First-principles data

We ran r²SCAN+rVV10 on the band of the bend of OH bonded to Al (mixed with the Al-O stretch of OH bonded to Al; 4 modes per cell) at the reacting site before the step O-H* + HfCl4 → O-HfCl3* + HCl on AlN(101̄0) fully covered with Al–OH and N–H groups (one adsorbate per top-layer Al or N) (0.9 nm² per periodic cell) and found that its intensity-weighted mean harmonic frequency is 834 cm-1 and its harmonic wavenumber with deuterium substituted for hydrogen is 615 cm-1. When the gas-phase formation of Al(OH)₃ and CH₄ from Al(CH₃)(OH)₂ and H₂O by protonolysis is calculated with transition-state theory with Eckart tunneling on ωB97M-V//ωB97X-D3(BJ) (remark: this method missed its lab check on rates), the log10 of the high-pressure-limit rate constant (cm³ molecule⁻¹ s⁻¹) at 100 °C is -13.8, the log10 of the high-pressure-limit rate constant (cm³ molecule⁻¹ s⁻¹) at 200 °C is -13.7, the log10 of the high-pressure-limit rate constant (cm³ molecule⁻¹ s⁻¹) at 300 °C is -13.7 and the log10 of the high-pressure-limit rate constant (cm³ molecule⁻¹ s⁻¹) at 400 °C is -13.6. When O_i point defect near the interface of a-HfO₂ on a-InGaZnO₄ (located 0.7 Å inside the amorphous InGaZnO₄ layer from interface 1, coordinated by 1 In + 1 O at charge +1 and by 1 Ga + 1 In + 1 Zn at charge -2) is calculated with hybrid DFT (HSE06) (remark: one site in one model; the defect moves or rebonds away from this site; its depth differs with its charge; this method missed its lab check), the U_eff = E(q+1) + E(q−1) − 2E(q) at q = 0 is 1.35 eV. We ran DFT (r2SCAN) on Sc diffusion along the coincidence interface of Ru(0001) with Ti-terminated TiN(111) (matched at 16:13 surface cells, rotated by 13.9°, TiN strained by 0.3% and 0.3%) (remark: this method missed its lab check; an idealized interface) and found that its Q ∥ [21̄1̄0] (incl. any defect formation) is 3.99 eV, its Q ∥ [011̄0] (incl. any defect formation) is 3.99 eV, its activation energy in the easiest direction minus the bulk value is -0.82 eV and its activation energy in the easiest direction minus the bulk value, plus the segregation energy is -1.16 eV. We ran DFT (r2SCAN) on an O atom (bonded to 3 Ga; 2.71 Å from the defect) at an O vacancy with one H 3.2 Å away (charge -1; as H on metal; the missing O was bonded to 1 In and 2 Ga; the metals nearest to the vacant site are In at 1.7 Å, Ga at 1.7 Å, Ga at 2.2 Å, Ga at 2.6 Å and Ga at 3.5 Å) in a-In-Ga-O (cation ratio In:Ga = 1:1) (remark: not checked against measurements; a learned potential made the glass; metals trap two of the electrons, and in HSE06 such forms are almost never as stable as charge +1; includes a lasting rearrangement of the glass; without the cell's charged background, about 0.2 eV higher per unit of positive charge; with the core hole its sign may differ) and found that its initial-state ΔBE(O 1s) vs. the O mean in the defect-free film is 0.08 eV and its initial-state O 1s core-level shift (CLS) from the same atom's binding energy in the pristine structure is 0.24 eV. When cyclo[CH(SiI₃)CHCHCHCH]* → cyclo[CH(SiI₂)CHCHCHCH]* + I* on the Ni/Si-terminated NiSi(010) surface (axes b < a < c) is calculated with harmonic transition-state theory on optB88-vdW//rev-vdW-DF2 (remark: the same calculation in rev-vdW-DF2 missed its lab check on barriers), the base-10 logarithm of the forward reaction rate constant in s⁻¹ at 200 °C is 8.8, the base-10 logarithm of the forward reaction rate constant in s⁻¹ at 300 °C is 9.5, the base-10 logarithm of the forward reaction rate constant in s⁻¹ at 400 °C is 10.0 and the log10 of the reactive sticking coefficient at 300 °C is 0.0. We ran TASK on r²SCAN+rVV10 geometries on the Pt(111)/w-AlN(0001)/Pt(111) capacitor in short circuit (8 cation planes thick, fcc Pt strained to fit the film, abrupt single-domain model, with 1 N added for each outermost cation at its top interface, polarized away from the top interface) (remark: the same calculation in HSE06 missed its lab check; an electrode reconstructed) and found that its Schottky barrier for electrons Φ_Bn (P away from the contact) is 4.99 eV, its φ_Bn at the interface where P points from the film into the electrode is 4.46 eV, its hole SBH at the interface on the tail side of the polarization vector is 1.01 eV and its hole barrier Φ_h at the interface with positive bound polarization charge is 1.54 eV. When the etch step (*O)3Si(OCH3) + HF(g) + NH3(g) → (*O)3SiF + CH3OH(g) + NH3(g) (HF replacing OCH3, with NH3 as the proton's relay) on α-cristobalite SiO₂(101) with 4.9 OCH₃ per 100 Å² (A_cell = 1.63 nm²) is calculated with rev-vdW-DF2//r²SCAN+rVV10 (remark: r2SCAN+rVV10 missed its lab check on barriers; the saddle covers only part of the step), the forward barrier from the adsorbed state is 0.47 eV, the ΔE‡ measured from the separated reactants is -0.59 eV, the transition-state energy relative to the adsorbed products is 0.42 eV and the overall reaction barrier, taken as the greatest climb from any state to a later one on the energy profile including desorption is 0.83 eV. When Au incorporated on the Sn sublattice in rutile SnO₂ in P4₂/mnm (charge -1, spin 1, about D2h symmetry, nucleus: Sn with 6 O at 2.02 to 2.07 Å, 3.72 Å from the atom with the most spin, mean of 4 alike) is calculated with hybrid DFT (HSE06) (remark: the ground state is unsure), the net spin within the atom's Voronoi cell is 0.003 electrons, the s contribution to the site's PAW-sphere spin magnetisation is 0.001 electrons, the p contribution to the site's PAW-sphere spin magnetisation is 0.001 electrons, the d-orbital spin population in the atom's PAW sphere is 0.002 electrons and the f-orbital spin population in the atom's PAW sphere is 0.001 electrons. We ran r²SCAN ΔSCF on r²SCAN+rVV10 geometries on a surface F atom (bonded to 2 Hf; 1.3 Å below the adsorbate-free surface's top heavy atom) beside intact adsorbed Si(OEt)4 on fluorinated monoclinic HfO2(-111), with 18.3 F per nm² (coverage 0.76 per nm²) (remark: its lab check passed, but had no case like this; the surface is metastable, as it has a lower form; a bond of the surface opens) and found that its F 1s BE (vs. E_vac of the adsorbate-free surface, one-point calibration to experiment) is 693.08 eV. We ran LAK with a full core hole on r²SCAN geometries on a random O atom in amorphous Ga2O3 (defect-free) (remark: such values missed their lab check; a learned potential made the glass) and found that its centroid of the O K-edge X-ray absorption spectrum between 528 and 548 eV, broadened by 1 eV, aligned to the experimental peak of ZnO and averaged over the 56 sites where O is coordinated by 3 Ga is 538.94 eV and its centroid of the O K-edge X-ray absorption spectrum between 528 and 548 eV, broadened by 1 eV, aligned to the experimental peak of ZnO and averaged over the 5 sites where O is coordinated by 4 Ga is 538.96 eV. When the reaction N-SiH2(NHtBu)* + NH2 → N-SiH2(NH2)* + NHtBu (ligand's substitution by a radical; following N-H* + SiH2(NHtBu)2 → N-SiH2(NHtBu)* + tBuNH2; the grafted Si is bonded to one NH of the surface) on β-Si₃N₄(0001) with mixed NH₂ (6.0 per nm²) and NH (6.0 per nm²) termination (in-plane supercell area 1.50 nm²) is calculated with transition-state theory on r²SCAN+rVV10 (remark: not checked against measurements; a barrierless path may exist), the log10 of the gas-surface reaction rate in s⁻¹ per free site at a reactant gas pressure of 1 Torr and 100 °C is 4.0, the log10 of the gas-surface reaction rate in s⁻¹ per free site at a reactant gas pressure of 1 Torr and 200 °C is 3.7, the log10 of the gas-surface reaction rate in s⁻¹ per free site at a reactant gas pressure of 1 Torr and 300 °C is 3.4, the log10 of the gas-surface reaction rate in s⁻¹ per free site at a reactant gas pressure of 1 Torr and 400 °C is 3.3, the log10(k/s⁻¹) from the start of the reaction path at 100 °C is 11.3 and the log10(k/s⁻¹) from the start of the reaction path at 200 °C is 11.5. When the reaction Si-O + CH3OH → Si-OCH3 + H-O of one molecule with one Si-O bond in amorphous Si₂N₂O network (at a typical Si–O–Si linkage of 128°, breaking bond 1.64 Å, target Si bonded to 1 O and 3 N, leaving O to 2 Si) is calculated with PBE0-D3(BJ) on r²SCAN+rVV10 geometries (remark: a learned potential made the glass; the attacked bond doesn't fully break), the calculated E_LUMO − E_HOMO at Γ for the TS cell is 5.22 eV and the calculated HOMO–LUMO gap of the product cell at Γ is 5.41 eV. When a C atom (in C5H7CuO2; bonded to O and 2 C, and to W of the surface) of the adsorbed product of the step Cu(acac)2 → Cu(acac)* + acac* on adsorbate-free W(110) (adsorbed at an areal density of 0.88/nm²) is calculated with PBEsol ΔSCF on r²SCAN+rVV10 geometries (remark: not checked against measurements; the product may have lower forms), the XPS chemical shift of C 1s vs. C bonded to 4 H in CH₄(g) (adsorbate-free surface work function added) is -0.82 eV. When oxygen in-diffusion at Ru(101̄0) (weakest-bound O_ads of 7 per cell (10.1 atoms nm⁻²), starting in the first 2.15 Å below the surface and ending 2.15–4.3 Å below it, both at minimum-energy sites, coadsorbates staying on the surface) is calculated with BEEF-vdW + harmonic transition-state theory on rescaled rev-vdW-DF2 geometries and vibrations (remark: not checked against measurements; the saddle leads to a state with another adatom moved), the common logarithm of the first-order rate constant (s⁻¹) at 200 °C is -7.2, the common logarithm of the first-order rate constant (s⁻¹) at 300 °C is -3.6 and the common logarithm of the first-order rate constant (s⁻¹) at 400 °C is -1.1. When the reaction MoH2Cp2* → MoH2(cyclo[CCHCHCHCH])(Cp)* + H* on Mo(110) precovered with 4.6 NH per nm² (slab cell with a surface area of 1.75 nm²) is calculated with r²SCAN+rVV10//rev-vdW-DF2 (remark: the same calculation in rev-vdW-DF2 missed its lab check on clean surfaces' barriers; the barrier may be too high, as the path starts above the reactants' lowest state), the energy of the activated complex relative to the reactant in the gas phase is -3.01 eV. When tungsten substituted for silicon at the coincidence interface between silicon-terminated CoSi₂(111) and tantalum-terminated WC-structured TaN(0001) (area per solute 0.86 nm², supercell with 7:12 surface cells, rotation angle 10.9°, in-plane strains in TaN of -2.2% and -2.2%) is calculated with DFT (PBEsol) (remark: not checked against measurements; an idealized interface, with no sites tried inside the TaN; may depend strongly on the coverage; the solute relaxes over 1 Å off that site), the min E_seg vs. substitutional solute in bulk CoSi₂ (E_seg < 0: segregation favored) is -0.31 eV. We ran DFT (r2SCAN) on an O atom (bonded to 2 In and 2 Zn at 1.96 to 2.15 Å) in a-In-Zn-O (cation ratio In:Zn = 1:2) (defect-free quenched configuration #4) (remark: such values missed their lab check; a learned potential made the glass) and found that its ¹⁷O C_Q is -2.05 MHz and its EFG tensor asymmetry is 0.61. When an As dangling bond backed by one each of As, Ga and In, with an OH group added, near the interface of Al₂O₃ on As-terminated In₀.₅Ga₀.₅As(001) (1.3 Å inside In₀.₅Ga₀.₅As from interface 2, where its bottom As-terminated (001) surface meets Al₂O₃) is calculated with hybrid DFT (HSE06) (remark: one site in one model; the site was built around H, so may be tight; a lower structure may be missing; the passivant also bonds to other atoms; not checked against measurements), the OH binding energy (positive = bound) vs. the free radical, charge state 0 before and after is 3.26 eV and the energy released on binding a free OH radical, E_F at the VBM of In₀.₅Ga₀.₅As is 3.10 eV. When an O atom (bonded to 3 Ga; 2.04 Å from the defect) at interstitial H (charge -1; as a hydroxyl; nearest metals Ga at 2.3 Å, Ga at 2.8 Å, Ga at 2.8 Å, Ga at 2.8 Å and Ga at 3.2 Å) in a-In-Ga-O (cation ratio In:Ga = 1:5) is calculated with DFT (r2SCAN) (remark: not checked against measurements; a learned potential made the glass; the structure isn't a minimum in HSE06; metals trap two of the electrons, and in HSE06 such forms are almost never as stable as charge +1; without the cell's charged background, about 0.2 eV higher per unit of positive charge; with the core hole its sign may differ), the initial-state ΔBE(O 1s) vs. the O mean in the defect-free film is -0.53 eV and the initial-state O 1s core-level shift (CLS) from the same atom's binding energy in the pristine structure is -0.18 eV. When the aqueous-phase Si–N bond cleavage of Si(SiH₃)₃–NHSiH₃ (Si-rich nitride cluster) by HF₂⁻ ion (associative pathway, 3 additional explicit waters, etchant concentration 1 mol/L) is calculated with r²SCAN-D4/SMD//B3LYP-D4 (remark: this method missed its lab check; ωB97M-V's Si-N barriers are far below those from measured etch rates), the ΔG‡(25 °C, largest rise from reactants or any earlier minimum) is 45.8 kJ mol⁻¹ and the log10 of the per-bond transition state theory rate in s⁻¹ at 25 °C in 1 M etchant is 4.8. We ran DFT (r2SCAN) on an O atom (bonded to 2 In and 1 Ga at 1.86 to 2.16 Å) in a-In-Ga-O (cation ratio In:Ga = 3:1) (defect-free quenched configuration #7) (remark: such values missed their lab check; a learned potential made the glass) and found that its ¹⁷O C_Q is 4.54 MHz and its EFG tensor asymmetry is 0.78. When the reaction CH3* + H* → CH4(g) (recombinative desorption) at neighbouring atoms of two dimers in one row (Ge-CH3 and Sn-H) on otherwise H-terminated Ge(001)-(2×1) (in-plane supercell area 2.56 nm²) is calculated with HSE06-D3(BJ)//r²SCAN+rVV10 (remark: r2SCAN+rVV10 missed its lab check on barriers), the forward reaction barrier, E_a,fwd is 2.36 eV and the barrier for the back reaction of the adsorbed products is 1.65 eV. We ran r²SCAN+rVV10//rev-vdW-DF2 on the elementary step SiBrI* → SiI* + Br* on the Si-terminated (210) surface of HfSi (cell with b < c < a) (remark: not checked against measurements) and found that its reaction energy E_rxn, non-interacting separate adsorbates is -0.22 eV. We ran rev-vdW-DF2 on the band of the antisymmetric Ti-N stretch of N bonded to two C, Ir and Ti (mixed with the skeletal bend at N bonded to two C, Ir and Ti; one mode per cell) at the reacting site after the step Ti(NMe2)4 → Ti(NMe2)3* + NMe2* on adsorbate-free Ir(111) (1.0 nm² per periodic cell) (remark: such values missed their lab check in r2SCAN+rVV10; the product may have lower forms) and found that its band position (harmonic approximation) is 540 cm-1. When the gas-phase dissociative ionization e⁻ + GaCl2(OiPr) → GaCl(OiPr)⁺ + Cl + 2 e⁻ is calculated with CCSD(T)//ωB97X-D3(BJ) (remark: not checked against measurements), the thermochemical threshold at 0 K is 11.70 eV. When an O atom (bonded to 1 Ga and 2 Zn; 2.87 Å from the defect) at an O vacancy (charge +2; the missing O was bonded to 1 Ga and 3 Zn; nearest metals Zn at 1.7 Å, Zn at 2.4 Å, Ga at 2.4 Å, Zn at 3.0 Å and Ga at 3.3 Å) in amorphous In-Ga-Zn-O (In:Ga:Zn = 1:1:2) is calculated with HSE06 on r²SCAN geometries (remark: such values missed their lab check; a learned potential made the glass; includes a lasting rearrangement of the glass), the ¹⁷O C_Q is 4.70 MHz. When F adatom on Si-terminated PtSi(011) (b < a < c setting) with 5.7 F nm⁻² preadsorbed (slab cell with a surface area of 1.58 nm²) is calculated with rev-vdW-DF2 (remark: the surface itself rearranges; the layer rearranges into a lower form than its reference), the Bader net charge Q_ads is -0.84 e, the work function change upon adsorption, ΔΦ is 0.04 eV and the ω_max of the adsorbate (harmonic) is 676 cm-1. We ran r²SCAN on HSE06 geometries on Hf on Ge's site next to Hf on Ge's site in α-quartz GeO2 in P3121 (charge +1, spin 1/2, about C1 symmetry, nucleus: Ge with 4 O at 1.72 to 1.75 Å, 3.68 Å from the atom with the most spin) (remark: a lower, rearranged state exists; the isotropic part lacks core polarization) and found that its isotropic ⁷³Ge hyperfine constant is 3.48 MHz and its uniaxial part (A∥ − A_iso)/2 of the Ge-73 hyperfine tensor is -0.09 MHz. When the gas-phase formation of Rh(OOH)Cl₂ and HCl from RhCl₃ and H₂O₂ by protonolysis is calculated with ωB97X-D3(BJ), the r(H–Cl) for the bond formed in the second product is 1.28 angstrom and the Mayer bond order of the second product's new hydrogen–chlorine bond is 0.99. When the reaction O-ZnEt* + H2O → O-Zn(OH)* + C2H6 (co-reactant's ligand exchange; following O-H* + ZnEt2 → O-ZnEt* + C2H6; the grafted Zn is bonded to one O and two OH of the surface) on (0001) surface of α-Al₂O₃, hydroxylated with 15.3 bridging OH per nm² (A_cell = 1.37 nm²) is calculated with HSE06-D3(BJ)//r²SCAN+rVV10 (remark: the reference surface relaxed to a lower form), the slab ε_LUMO referenced to the vacuum level (after the step, any evolved gas removed) is -1.10 eV. We ran rev-vdW-DF2 on the band of the bend of OH bonded to Ga and In (the 2nd highest in wavenumber of 3 such; one mode per cell) at the reacting site before the step O-H* + AlMe3 → O-AlMe2* + CH4 on amorphous InGaZnO₄ slab bearing 6.9 OH per square nanometer of surface (1.2 nm² per periodic cell) (remark: such values missed their lab check in r2SCAN+rVV10; one small patch, and a learned potential made the glass) and found that its band position (harmonic approximation) is 919 cm-1.